First-principles data

- Ir in Fm-3m, adsorbed atomic F on the (111) surface, unreconstructed, with the B step (close-packed, with a triangular microfacet), on the vicinal (332) surface with terraces 12.5 Å wide, one F per 8.1 Å of step, with F in the terrace's middle, bonded to 1 Ir of the terrace: PBEsol height relative to the unrelaxed terrace 1.95 Å, shortest F-Ir interatomic distance 1.95 Å
- W in Im-3m, #229, Mo solute atom at the (110) surface, Mo terrace adatom, non-reconstructed (5 4 -1) slab, steps ∥ [1-11], 11.6 Å terraces, 8.2 Å of step per adatom: PBEsol height relative to the unrelaxed terrace 1.76 Å, shortest Mo-W interatomic distance 2.43 Å